DFT results

LDA (VWN) run on Co3NiSi4 (space group P4/mmm) finished: density of states within about 0.4 eV of the Fermi level = 0.728 states/eV per atom, largest spin moment on one atom = 0.000 μB
SOGGA run on TaMoRuRh₅ (space group Amm2) finished: density of states within about 0.4 eV of the Fermi level = 0.635 states/eV per atom
r2SCAN run on MgZn₂Se₂Te (space group Imm2), (100)-oriented surface, film thickness 6.2 Å finished: electron affinity = 3.3 eV
r²SCAN+SOC run on Au₈AgZn₆ (space group R3̄), (101̄1)-oriented surface, film thickness 11.9 Å (remark: doubtful: the cells may differ in a second way, such as a distortion that only some of them made, so their differences needn't come from the stated change) finished: work function = 4.4 eV
r2SCAN run on Ti₄Rh₃Co (space group P4/mmm), vanadium substitutional on Ti (13-fold site), 1 out of 16 (remark: doubtful) finished: net spin moment of the cell = 4.879 μB
LDA run on Sr₃Sn₅ (space group Cmcm) finished: calculated band gap = 0.0 eV
r²SCAN+D3(BJ) run on A15 V₃Au, Y_{Au}, 1 out of 8 finished: density of states within about 0.4 eV of the Fermi level = 1.276 states/eV per atom
MS-B86bl run on NbO-type molybdenum mononitride finished: density of states within about 0.4 eV of the Fermi level = 0.359 states/eV per atom
rSCAN run on CsNaPo (space group P4/nmm) finished: electron effective mass = 0.20 m_e
HSE06 run on SrPtO₃ (space group R3̄), (101̄1)-oriented surface, film thickness 9.2 Å finished: ionization potential = 5.7 eV
PBEsol run on CePdP (space group P6₃/mmc), (112̄0)-oriented surface, film thickness 4.1 Å finished: work function = 3.5 eV
HSE06 run on AgCuAu₂Sn₂ (space group Cmme) finished: calculated band gap = 0.0 eV
LDA run on Co₃CuAl₄ (space group P4/mmm), (110)-oriented surface, film thickness 10.0 Å finished: work function = 5.0 eV
HISS run on HfTa₃ (space group P4/mmm) finished: density of states within about 0.4 eV of the Fermi level = 1.188 states/eV per atom, energy of mixing from Ta and Hf in the Im-3m structure = 109.9 meV/atom
r2SCAN run on Sr₂ZnSb₂ (space group Cmc2₁), (100)-oriented surface, film thickness 9.2 Å finished: mean distance to the nearest neighbour = 2.871 Å, distance between the film's outermost nuclei = 7.474 Å, shortest distance between two atoms = 2.620 Å
v2-sregTM run on CrB-type yttrium monosilicide, Pt_{Y}, doped with 12.5% platinum finished: density of states within about 0.4 eV of the Fermi level = 0.509 states/eV per atom